DFT results

At the optB88-vdW+U level, a Bi_{Se} center (site 2 of 4) in Zn7S3Se4 in R3m, rhombohedral (site fraction 1/12) (remark: doubtful: the moment doesn't fit the electron count, so bands are partly filled on this k-mesh) shows a net spin moment of the cell of 0.556 μB and a largest spin moment on one atom of 0.154 μB.
According to SOGGA, an Al_{V} center in orthorhombic VInO4 (site fraction 1/6) has a net spin moment of the cell of 2.001 μB and a largest spin moment on one atom of 0.620 μB.
At the r²SCAN+D3(BJ) level, a V_{B}^{0} center (next to 4 P) in Al3B3P4As2 in P3m1, trigonal (supercell size: 48 atoms) (remark: doubtful) shows a net spin moment of the cell of 0.997 μB.
At the DFT (PBEsol) level, a neutral Hg vacancy in CuHgF5 in P-1 (28-atom cell) shows a net spin moment of the cell of 0.000 μB and a largest spin moment on one atom of 0.759 μB.
At the DFT (PBEsol) level, Br substituting for O (3-fold site) in M-YTaO4 in C2/c (1 in 16) shows a net spin moment of the cell of 1 μB.
At the DFT (r2SCAN) level, a Cr_{Al}^{0} center in AlCrMnO4 spinel in Imma, orthorhombic (supercell size: 28 atoms) shows a net spin moment of the cell of 5 μB and a largest spin moment on one atom of 4.131 μB.
At the r²SCAN+rVV10 level, a V_{Ti}^{0} center in TiMnF6 in R-3, rhombohedral (supercell size: 32 atoms) shows a net spin moment of the cell of 16 μB and a largest spin moment on one atom of 4.064 μB.
At the r²SCAN+D3(BJ) level, a neutral Li interstitial in Hg2TeBr3 in P21/c (24-atom cell) shows a net spin moment of the cell of 1 μB and a largest spin moment on one atom of 0.310 μB.
According to BEEF-vdW, a Sb_{Mg} center in double perovskite MoMgBa2O6 (site fraction 1/4) has a net spin moment of the cell of 2.924 μB and a largest spin moment on one atom of 0.757 μB.
At the BEEF-vdW level, a Sb_{Mg} center in Zn2CdMg2Te5 in I-4m2, tetragonal (site fraction 1/6) shows a net spin moment of the cell of 1 μB and a largest spin moment on one atom of 0.231 μB.
According to DFT (r2SCAN), a Ta_{Mg} center in MgB4 in Pnma, orthorhombic (site fraction 1/8) has a net spin moment of the cell of 0.926 μB and a largest spin moment on one atom of 0.389 μB.
According to DFT (r2SCAN), a v_{O}^{0} center (site 1 of 2) in VCa2O3 in Immm, orthorhombic (supercell size: 36 atoms) has a net spin moment of the cell of 0.000 μB and a largest spin moment on one atom of 2.439 μB.
According to DFT (r2SCAN), a V_{Zr}^{0} center in ZrMg2O4 in C2/m, monoclinic (supercell size: 42 atoms) has a net spin moment of the cell of 4 μB and a largest spin moment on one atom of 0.760 μB.
At the hybrid DFT (HSE06) level, a Co_{V} center in VZr3N4 in R-3m, rhombohedral (site fraction 1/4) shows a net spin moment of the cell of 8.405 μB and a largest spin moment on one atom of 2.234 μB.
At the r²SCAN+D3(BJ) level, a neutral F vacancy (site 1 of 2) in KBaVF6 in P3m1 (27-atom cell) shows a net spin moment of the cell of 7 μB and a largest spin moment on one atom of 2.008 μB.
According to DFT-LDA, an Au_{Cd} center (site 2 of 2) in HgCd5Se6 in P31m, trigonal (site fraction 1/15) (remark: doubtful) has a net spin moment of the cell of 0.002 μB and a largest spin moment on one atom of 0.000 μB.
At the r²SCAN+rVV10 level, Hf substituting for Sc in MgSc2Co in P4/mmm (1 in 16) shows a net spin moment of the cell of 9.159 μB and a largest spin moment on one atom of 1.465 μB.
According to DFT (PBEsol), a Ga_{Cd} center (site 2 of 3) in Cd3MgTe4 in Cm, monoclinic (site fraction 1/12) (remark: doubtful: the moment doesn't fit the electron count, so bands are partly filled on this k-mesh) has a net spin moment of the cell of 0.630 μB and a largest spin moment on one atom of 0.146 μB.
At the PBEsol+SOC level, Ti substituting for Ga in chalcopyrite CuGaSe2 in I-42d (1 in 8) shows a net spin moment of the cell of 0.924 μB, a largest spin moment on one atom of 0.753 μB and a largest orbital moment on one atom, in size of 0.024 μB.
At the rev-vdW-DF2 level, a V_{B}^{0} center in YLiB4H16 in P-42m, tetragonal (supercell size: 44 atoms) shows a net spin moment of the cell of 1 μB and a largest spin moment on one atom of 0.355 μB.
At the vdW-DF2 level, a vanadium-on-Zn substitution in stannite-type ZnCu2SiTe4 (site fraction 1/5) (remark: doubtful: the moment doesn't fit the electron count, so bands are partly filled on this k-mesh) shows a net spin moment of the cell of 2.79 μB and a largest spin moment on one atom of 2.338 μB.
At the DFT (PBEsol) level, a Fe_{Ga} center (site 3 of 5) in Ga7BAs4Sb4 in Amm2, orthorhombic (site fraction 1/14) (remark: doubtful: the moment doesn't fit the electron count, so bands are partly filled on this k-mesh) shows a net spin moment of the cell of 3.592 μB and a largest spin moment on one atom of 2.731 μB.
At the hybrid DFT (HSE06) level, a Co_{Cu} center (site 2 of 2) in Cu3SiTe4 in I-42m, tetragonal (site fraction 1/12) shows a net spin moment of the cell of 2.179 μB and a largest spin moment on one atom of 2.466 μB.
According to DFT (r2SCAN), a Sc_{Ta} center in Ta2O5 in Cmmm, orthorhombic (site fraction 1/12) has a net spin moment of the cell of 1.925 μB and a largest spin moment on one atom of 0.465 μB.